Computed values

With HSE06 hybrid DFT, we obtain for an O atom (bonded to 2 Si at 1.60 to 1.67 Å with an angle of 156°; 3.5 Å from the defect's centre; 0.4 Å into the amorphous SiO2 from the interface) at a Si dangling bond (backed by three Si) (charge -1; 0.5 Å into the Si from the interface) in a stack of SiO2-on-silicon system with (001) substrate orientation (remark: one small model of the interface) an intrinsic-atomic-orbital (IAO) charge of O (ground state) of -0.91 e. With HSE06 hybrid DFT, we obtain for an O atom (bonded to 1 O at 1.30 Å and 1 In at 2.37 Å with an angle of 121°; bonded to the added O; 3.8 Å into the amorphous InGaZnO4 from the interface) at interstitial O (charge +1; spin moment 1 μB; 2.7 Å into the amorphous InGaZnO4 from the interface) in a stack of a-SiO2/a-InGaZnO4 stack (remark: one small model of the interface; includes a wider rearrangement of the stack) an intrinsic-atomic-orbital (IAO) charge of O (ground state) of -0.25 e. Calculations on an O atom (bonded to 1 Si at 1.69 Å and 2 Al at 1.87 to 1.88 Å; 2.8 Å from the defect's centre; 0.1 Å into the amorphous SiO2 from the interface) at an O vacancy with added 2 H (charge +2; 1.8 Å into the amorphous Al2O3 from the interface) in a stack of a-Al2O3/a-SiO2 stack with HSE06 hybrid DFT (remark: one small model of the interface; includes a wider rearrangement of the stack) yield an intrinsic-atomic-orbital (IAO) charge of O (ground state) of -0.88 e. Calculations on an O atom (bonded to 1 H at 0.97 Å and 2 Ga at 1.83 to 1.99 Å; bonded to the added H; 3.1 Å into the amorphous InGa3Zn2O8 from the interface) at Sn on Ga's site with added H (charge +2; 2.3 Å into the amorphous InGa3Zn2O8 from the interface) in a stack of a-HfO2/a-InGa3Zn2O8 stack with HSE06 hybrid DFT (remark: one small model of the interface; includes a wider rearrangement of the stack; atoms move off their sites) yield an intrinsic-atomic-orbital (IAO) charge of O (ground state) of -0.71 e. With HSE06 hybrid DFT, we obtain for an O atom (bonded to 3 Hf at 1.97 to 2.26 Å; 5.0 Å from the defect's centre; 2.0 Å into the monoclinic HfO2 from the interface) at a regular Si atom (as a self-trapping site) (charge -2; 1.4 Å into the amorphous SiO2 from the interface) in a stack of HfO2 (monoclinic, (001) orientation) on SiO2 (amorphous) (remark: one small model of the interface; atoms move off their sites) an intrinsic-atomic-orbital (IAO) charge of O (ground state) of -0.78 e. Calculations on an O atom (bonded to 2 Si at 1.63 to 1.66 Å with an angle of 164°; 3.5 Å from the defect's centre; 1.0 Å into the amorphous SiO2 from the interface at the Si face (0001) of 4H-SiC) at an O vacancy with added F (charge 0; spin moment 1 μB; 1.0 Å into the amorphous SiO2 from the interface at the Si face (0001) of 4H-SiC) in a stack of SiO2 on the polar faces of 4H-SiC with HSE06 hybrid DFT (remark: one small model of the interface) yield an intrinsic-atomic-orbital (IAO) charge of O (ground state) of -0.90 e. Calculations on an O atom (bonded to 1 H at 0.96 Å and 1 Al at 1.76 Å with an angle of 111°; 2.9 Å from the defect's centre; 0.9 Å into the amorphous Al2O3 from the interface) at an O dangling bond (backed by one Al) (charge -1; 1.7 Å into the amorphous Al2O3 from the interface) in a stack of a-Al2O3 on monolayer WSe2 with HSE06 on HSE06+D3(BJ) geometries (remark: one small model of the interface; includes a wider rearrangement of the stack; a bond of the stack has broken; the defect has rebonded away from its first site) yield an intrinsic-atomic-orbital (IAO) charge of O (ground state) of -0.89 e. Calculations on an added O atom (bonded to 1 O at 1.46 Å and 1 Al at 1.80 Å with an angle of 105°; 0.3 Å into the amorphous Al2O3 from the interface) at interstitial O (charge 0; 0.3 Å into the amorphous Al2O3 from the interface) in a stack of a-Al2O3/a-InGaZn4O7 stack with HSE06 hybrid DFT (remark: one small model of the interface) yield an intrinsic-atomic-orbital (IAO) charge of O (ground state) of -0.51 e. Calculations on an added O atom (bonded to 1 O at 1.47 Å, 1 Al at 1.89 Å and 1 Ga at 2.13 Å; 0.9 Å into the amorphous InGa3Zn2O8 from the interface) at interstitial O (charge 0; 0.9 Å into the amorphous InGa3Zn2O8 from the interface) in a stack of amorphous Al2O3 on amorphous InGa3Zn2O8 with HSE06 hybrid DFT (remark: one small model of the interface) yield an intrinsic-atomic-orbital (IAO) charge of O (ground state) of -0.44 e. Calculations on an O atom (bonded to 1 Si at 1.61 Å and 1 Zr at 1.97 Å with an angle of 125°; 5.1 Å from the defect's centre; 2.2 Å into the amorphous SiO2 from the SiO2/Hf0.5Zr0.5O2 interface nearest the channel's lower face) at interstitial H (charge -1; 1.8 Å into the amorphous SiO2 from the SiO2/Hf0.5Zr0.5O2 interface nearest the channel's lower face) in a stack of Hf0.5Zr0.5O2/SiO2/Si(001) with HSE06 hybrid DFT (remark: one small model of the interface) yield an intrinsic-atomic-orbital (IAO) charge of O (ground state) of -0.86 e. Calculations on an O atom (bonded to 2 Hf at 2.00 to 2.06 Å and 1 Zn at 2.01 Å; 1.0 Å from the defect's centre; 0.9 Å into the amorphous HfO2 from the interface) at an O vacancy (charge +2; 0.1 Å into the amorphous HfO2 from the interface) in a stack of a-HfO2/a-In3GaZn2O8 stack with HSE06 hybrid DFT (remark: one small model of the interface; includes a wider rearrangement of the stack; atoms move off their sites) yield an intrinsic-atomic-orbital (IAO) charge of O (ground state) of -0.90 e. With HSE06 hybrid DFT, we obtain for an O atom (bonded to 1 Si at 1.62 Å, 1 Hf at 2.14 Å and 1 Zr at 2.22 Å; 2.6 Å from the defect's centre; at the interface) at an O vacancy with added N (charge -1; 0.3 Å into the orthorhombic Hf0.5Zr0.5O2 from the interface) in a stack of orthorhombic-phase (100) Hf0.5Zr0.5O2 on top of a-SiO2 (remark: one small model of the interface; the alloy is an ordered stand-in) an intrinsic-atomic-orbital (IAO) charge of O (ground state) of -0.85 e. With HSE06 hybrid DFT, we obtain for an O atom (bonded to 1 H at 0.97 Å, 1 Si at 1.70 Å and 1 Ga at 1.94 Å; bonded to the added H; 1.1 Å into the amorphous SiO2 from the interface at the Ga face (0001) of GaN) at an O vacancy with added H (charge +3; 1.6 Å into the amorphous SiO2 from the interface at the Ga face (0001) of GaN) in a stack of SiO2 on polar-face GaN (remark: one small model of the interface; atoms move off their sites; the passivant doesn't stay bonded at the defect) an intrinsic-atomic-orbital (IAO) charge of O (ground state) of -0.73 e. With HSE06 hybrid DFT, we obtain for an O atom (bonded to 2 Si at 1.65 to 1.66 Å with an angle of 145°; 1.7 Å from the defect's centre; 0.1 Å into the Si from the Si/SiO2 interface at the channel's upper face) at a Si dangling bond (backed by two Si and one O) (charge 0; spin moment 1 μB; 0.6 Å into the Si from the Si/SiO2 interface at the channel's upper face) in a stack of HfO2/SiO2/Si(001) (remark: one small model of the interface) an intrinsic-atomic-orbital (IAO) charge of O (ground state) of -0.89 e. With HSE06 on HSE06+D3(BJ) geometries, we obtain for an O atom (bonded to 4 Hf at 2.09 to 2.39 Å; 4.6 Å from the defect's centre; 5.1 Å into the amorphous HfO2 from the other interface) at an O vacancy (charge +2; 4.2 Å into the amorphous HfO2 from the interface) in a stack of amorphous HfO2 on monolayer MoS2 (remark: one small model of the interface) an intrinsic-atomic-orbital (IAO) charge of O (ground state) of -0.80 e.